Calculations on the reaction Ti(CH3C(CH3)O)* → Ti* + CH3C(CH3)O* on Si-terminated C54-TiSi2(111) with optB88-vdW//rev-vdW-DF2 (remark: the same calculation in rev-vdW-DF2 missed its lab check; the barrier may be too low, as DFT didn't follow the whole path) yield an Ea from the adsorbed reactant of 1.50 eV.
With r²SCAN+rVV10//rev-vdW-DF2, we obtain for HCOOH(ads) → CHOH(ads) + O(ads) on Mo(110) at a Cl precoverage of 8.9 nm⁻² (slab area 1.12 × 10⁻¹⁴ cm² per cell) (remark: the same calculation in rev-vdW-DF2 missed its lab check on clean surfaces' barriers; the layer rearranges into a higher form than its reference, and a lower one may exist) an Ea from the adsorbed reactant of 0.28 eV and a reverse barrier referenced to the products adsorbed separately of 1.16 eV.
Calculations on the reaction Zr(N(CH3)2)2* → Zr(CH3NCH2)(N(CH3)2)* + H* on Si-terminated ZrSi2(021) (axes c < a < b) with r²SCAN+rVV10//rev-vdW-DF2 (remark: the same calculation in rev-vdW-DF2 missed its lab check; the barrier may be too low, as DFT didn't follow the whole path) yield an Ea from the adsorbed reactant of 1.06 eV.
Calculations on the reaction SiClF* → SiF* + Cl* on Si-terminated hexagonal MoSi2(10-11) with rev-vdW-DF2 (remark: this method missed its lab check; the surface itself rearranges) yield an Ea from the adsorbed reactant of 0.44 eV.
Calculations on SiF₃CH₃* → CH₃* + SiF₃* on Ru/Si-terminated RuSi(110) with the CsCl structure with optB88-vdW//rev-vdW-DF2 (remark: the same calculation in rev-vdW-DF2 missed its lab check; DFT didn't follow the whole path) yield an Ea from the adsorbed reactant of 1.31 eV and an Ea,app (from the gas-phase reactant) of 0.94 eV.
Calculations on the reaction CH3OH* → CH2OH* + H* on Rh(211) with optB88-vdW//rev-vdW-DF2 (remark: the same calculation in rev-vdW-DF2 missed its lab check) yield an Ea from the adsorbed reactant of 0.57 eV and an Ea,app (from the gas-phase reactant) of -0.28 eV.
Calculations on loss of one F atom from adsorbed CH₃F to the surface, forming CH₃* and F*, on Al-terminated Al₃Ta(110) with RPBE//rev-vdW-DF2 yield an Ea from the adsorbed reactant of 0.52 eV and an Ea,app (from the gas-phase reactant) of 0.58 eV.
Calculations on the surface reaction cyclo[C(CHC)CH(O)CCHCHCH](ads) → cyclo[C(CHC)CCHCHCCH(O)](ads) + H(ads) on Ru(101̄5) with rev-vdW-DF2 (remark: this method missed its lab check) yield an Ea from the adsorbed reactant of 0.72 eV.
Calculations on the reaction Cu(dmap)2* → Cu(CH3N(CH3)CH2CH(CH2)O)(dmap)* + H* on Al-terminated θ-CuAl2(001) precovered with 5.5 CH3 per nm² (1.83 nm² cell, dmap: 1-dimethylamino-2-propoxide) with optB88-vdW//rev-vdW-DF2 (remark: the same calculation in rev-vdW-DF2 missed its lab check on clean surfaces' barriers; the surface itself rearranges; the layer rearranges into a higher form than its reference, and a lower one may exist) yield an Ea from the adsorbed reactant of 1.70 eV and an Ea,app (from the gas-phase reactant) of -2.26 eV.
Calculations on the surface reaction CH₃C(O)CH₂O_ads → CH₂C(O)CH₂O_ads + H_ads on single-crystal Cu(111) with optB88-vdW//rev-vdW-DF2 (remark: the same calculation in rev-vdW-DF2 missed its lab check) yield an Ea from the adsorbed reactant of 1.20 eV.
With r²SCAN+rVV10//rev-vdW-DF2, we obtain for the adsorbed-state conversion of Ti(NH₂)Br₃ into Ti(HBr)(NH)Br₂ on (100)-oriented TiN with nitrogen/titanium surface termination (remark: the same calculation in rev-vdW-DF2 missed its lab check) an Ea from the adsorbed reactant of 3.09 eV.
Calculations on loss of one H atom from adsorbed CH₃CH₂CH₃ to the surface, forming CH₃CH₂CH₂* and H*, on Si-terminated CoSi₂(111) with RPBE//rev-vdW-DF2 (remark: the reactant is unbound in this method, so this means little) yield an Ea from the adsorbed reactant of 1.44 eV.
Calculations on the reaction CH3* → CH2* + H* on Si-terminated tetragonal WSi2(112) with rev-vdW-DF2 (remark: this method missed its lab check; the surface itself rearranges) yield an Ea from the adsorbed reactant of 1.54 eV.
Calculations on the reaction CH2CCH2* → CH2CCH* + H* on Al-terminated RuAl(100) with r²SCAN+rVV10//rev-vdW-DF2 (remark: the same calculation in rev-vdW-DF2 missed its lab check) yield an Ea from the adsorbed reactant of 1.46 eV and an Ea,app (from the gas-phase reactant) of -0.26 eV.
With rev-vdW-DF2, we obtain for the surface reaction CH₂OH_ads → HCHO_ads + H_ads on single-crystal W(110) (remark: this method missed its lab check) an Ea from the adsorbed reactant of 0.52 eV.
With r²SCAN+rVV10//rev-vdW-DF2, we obtain for the reaction Ir(MeCp)(chd)* → Ir(chd)* + (MeCp)* on Ir(111) precovered with 5.0 O per nm² (1.61 nm² cell, chd: 1,3-cyclohexadiene) (remark: the same calculation in rev-vdW-DF2 missed its lab check on clean surfaces' barriers; the barrier may be too high, as the path starts above the reactants' lowest state; DFT didn't follow the whole path) an Ea from the adsorbed reactant of 0.80 eV.
With RPBE//rev-vdW-DF2, we obtain for the reaction star-C4* → CCC* + C* on Co/Si-terminated CoSi(100) (star-C4: three bare carbon atoms around a fourth) an Ea from the adsorbed reactant of 1.48 eV.
With RPBE//rev-vdW-DF2, we obtain for SiCl₃CH₃(ads) → SiCl₂CH₃(ads) + Cl(ads) on Si-terminated IrSi(011) (axes b < a < c) (remark: further bonds break past the saddle; the reactant is unbound in this method, so this means little) an Ea from the adsorbed reactant of 1.17 eV.
Calculations on MoO₂(NH₂)Cl* → MoO₂Cl* + NH₂* on the Mo/N-terminated β-Mo₂N(001) surface with optB88-vdW//rev-vdW-DF2 (remark: the same calculation in rev-vdW-DF2 missed its lab check) yield an Ea from the adsorbed reactant of 0.90 eV.
Calculations on Ni(CH₂CHCH₂)* → Ni(CH₂CHCH)* + H* on Ni/Si-terminated NiSi(111) with optB88-vdW//rev-vdW-DF2 (remark: the same calculation in rev-vdW-DF2 missed its lab check; the barrier may be too low, as DFT didn't follow the whole path) yield an Ea from the adsorbed reactant of 1.30 eV.
With rev-vdW-DF2, we obtain for the elementary step CH₃CH₂CH₂* → CH₃CH₂CH* + H* on the Si-terminated (210) surface of HfSi (cell with b < c < a) (remark: this method missed its lab check) an Ea from the adsorbed reactant of 0.67 eV.
Calculations on the splitting of surface-bound SiCl₂N(CH₃)₂ into surface-bound N(CH₃)₂ and SiCl₂ on the Si-terminated (210) face of TiSi (b shortest, a longest) with r²SCAN+rVV10//rev-vdW-DF2 (remark: the same calculation in rev-vdW-DF2 missed its lab check) yield an Ea from the adsorbed reactant of 0.86 eV.
Calculations on the surface reaction SiF₃I* → SiF₂I* + F* on the Si-terminated MnP-type RhSi(011) surface (axes b < a < c) with optB88-vdW//rev-vdW-DF2 (remark: the same calculation in rev-vdW-DF2 missed its lab check; further bonds break past the saddle) yield an Ea from the adsorbed reactant of 0.67 eV and an Ea,app (from the gas-phase reactant) of 0.15 eV.
With optB88-vdW//rev-vdW-DF2, we obtain for the reaction Al(C2H5)(Cp)* → Al(C2H5)* + (Cp)* on Al-terminated Al3Ti(110) (remark: the same calculation in rev-vdW-DF2 missed its lab check; the saddle has no imaginary mode on a rigid slab) an Ea from the adsorbed reactant of 0.17 eV.
With r²SCAN+rVV10//rev-vdW-DF2, we obtain for CHOH* dissociation into CH* and OH* on the Al/Sc-terminated Al₃Sc(111) surface (remark: the same calculation in rev-vdW-DF2 missed its lab check) an Ea from the adsorbed reactant of 0.47 eV.
Calculations on the surface reaction Ni(CH₂CHCH₂)(CH₂CCH₂)(a) → Ni(CH₂CHCH₂)(a) + CH₂CCH₂(a) over Ni-terminated Ni₂Si(100) (δ phase, axes b < a < c) with r²SCAN+rVV10//rev-vdW-DF2 (remark: the same calculation in rev-vdW-DF2 missed its lab check) yield an Ea from the adsorbed reactant of 0.42 eV.
With RPBE//rev-vdW-DF2, we obtain for loss of one H atom from adsorbed HCO to the surface, forming CO* and H*, on Si-terminated TaSi₂(101̄2) (remark: the surface itself rearranges) an Ea from the adsorbed reactant of 0.82 eV.
Calculations on bond scission in CHNH₂* to give NH₂* and CH* on the N-terminated ε-TaN(101̄1) slab with rev-vdW-DF2 (remark: this method missed its lab check) yield an Ea from the adsorbed reactant of 0.41 eV.